Calculated properties

A pair made of germanium on the zirconium site and chlorine on the oxygen site in monoclinic zirconia (P21/c) (ground-state structure at each charge state q) was studied in DD-r2SCAN (remark: not checked against measurements), where its ΔV_rel (q = +1, EF = EV) equals 6.6 Å3, its Ω_rel for q = +1 with EF at the conduction-band minimum equals 6.9 Å3, its gradient of formation energy against tensile biaxial strain, (001) plane, charge +1, p-type limit (EF at VBM) equals 58 meV/% and its strain derivative of the defect formation energy under uniaxial tension along [100], charge state +1, Fermi level at the VBM equals 8 meV/%.

Within DFT (r2SCAN), a pair made of a vacant gallium site and nitrogen on the arsenic site in cubic gallium arsenide (ground-state structure at each charge state q) is found to have a ΔV_rel (q = -3, EF = EV) of -31.6 Å3, an Ω_rel for q = -3 with EF at the conduction-band minimum of -84.8 Å3, a gradient of formation energy against tensile biaxial strain, (001) plane, charge -3, p-type limit (EF at VBM) of 164 meV/%, a lowest slope of formation energy vs. tensile strain among defect orientations, uniaxial stress along [110], charge -3, Fermi level at the valence band maximum of 55 meV/% and a maximum strain derivative of the defect formation energy over orientations, uniaxial tension along [110], charge state -3, Fermi level at the VBM of 106 meV/%.

A pair made of nitrogen on the oxygen site and nitrogen on the oxygen site in HZO (HfZrO4) (Pc) (ordered alloy, lowest-energy configuration for each charge state) was studied in DFT (r2SCAN) (remark: the spin is unsure; not checked against measurements), where its ΔV_rel (q = +2, EF = EV) equals 7.9 Å3, its Ω_rel for q = +2 with EF at the conduction-band minimum equals 12.0 Å3, its gradient of formation energy against tensile biaxial strain, (001) plane, charge +2, p-type limit (EF at VBM) equals -112 meV/% and its strain derivative of the defect formation energy under uniaxial tension along [100], charge state +2, Fermi level at the VBM equals -31 meV/%.

O at a vacancy of Au near Au on Al's site in purple plague (AuAl2) (Fm-3m) was studied in DFT (r2SCAN), where its point-defect relaxation volume from a 192-site supercell calculation equals -4.5 Å3, its distance from the point-defect atom to the closest aluminum atom equals 1.81 Å and its Bader charge on the O point-defect atom equals -1.82 e.

Within hybrid DFT (HSE06), a pair made of iron on the gallium site and arsenic on the nitrogen site in wurtzite gallium nitride (P63mc) (ground-state structure at each charge state q) (remark: not checked against measurements) is found to have an Ω_rel at q = 0 of 17.4 Å3, a slope of the defect formation energy versus biaxial strain in the (001) plane (tensile positive) for charge state 0 of -354 meV/% and a slope of defect formation energy vs. axial tensile strain, uniaxial stress in the [100] direction, q = 0 of -120 meV/%.

A pair made of sulfur on the oxygen site and nitrogen on the oxygen site in wurtzite zinc oxide (ground-state structure at each charge state q) was studied in hybrid DFT (HSE06) (remark: not checked against measurements), where its Ω_rel at q = 0 equals 13.0 Å3, its slope of the defect formation energy versus biaxial strain in the (001) plane (tensile positive) for charge state 0 equals -151 meV/%, its rate of change of the formation energy with uniaxial-stress tensile strain along [100], q = 0, lowest value over orientations equals -50 meV/% and its strain sensitivity of the defect formation energy under [100] uniaxial tensile stress, signed maximum over orientations (q = 0) equals -39 meV/%.

Ca on Hf's site next to interstitial H in monoclinic HfO2 (P21/c) (in its lowest form at each charge) was studied in DD-r2SCAN (remark: the pair may not be bound; not checked against measurements), where its ΔV_rel (q = -3, EF = EV) equals 15.1 Å3, its Ω_rel for q = -3 with EF at the conduction-band minimum equals 11.4 Å3, its gradient of formation energy against tensile biaxial strain, (001) plane, charge -3, p-type limit (EF at VBM) equals -247 meV/% and its strain derivative of the defect formation energy under uniaxial tension along [100], charge state -3, Fermi level at the VBM equals -204 meV/%.

A zirconium-vacancy complex in fcc nickel (ground-state configuration along the migration path) was studied in RPBE (remark: this method missed its lab check), where its trace of the relaxation volume tensor equals 4.9 Å3.